DFT results

We ran r2SCAN meta-GGA on hexagonal Li2ZrAlB8 (P6/mmm) and found that its bulk modulus is 128 GPa.